Simulation summary

Q: What does HSE06 at r²SCAN's lattice give for a S–Be defect pair (S_N–Be_Ga) in wurtzite GaN (P6_3mc) (charge 0, Cs symmetry, local vibrational mode: the 3rd highest of 5, mostly of atoms other than the defect's Be, in a phonon gap) (remark: its lab check passed, but had no case like this)?
A: The harmonic wavenumber is 403 cm-1.